Crystal & Space group & Case & Theory & Remark & Result \\
\hline
AlPd$_{2}$Zr$_{3}$ & P4/mmm, no. 123 & Y on the Zr site ($\mathrm{Y_{Zr}}$) (next to 4 Al, 4 Pd and 4 Zr), 1 out of 12 & r2SCAN+SOC & - & density of states within about 0.4 eV of the Fermi level 0.873 states/eV per atom \\
A15 PtNb$_{3}$ & Pm$\bar{3}$n, no. 223 & - & HSE12s & - & density of states within about 0.4 eV of the Fermi level 0.891 states/eV per atom \\
CrMn$_{4}$O$_{8}$ & C2/m, no. 12 & Co on the Mn site ($\mathrm{Co_{Mn}}$) (site 2 of 3), 1 out of 8 & HSE06 & not the ground state & density of states within about 0.4 eV of the Fermi level 0.001 states/eV per atom; net spin moment of the cell 34 μB; largest spin moment on one atom 4.336 μB \\
CuCo & Pmma, no. 51 & - & PBEsol & - & density of states within about 0.4 eV of the Fermi level 1.011 states/eV per atom; spin polarisation near the Fermi level -65.26 %; largest spin moment on one atom 1.598 μB \\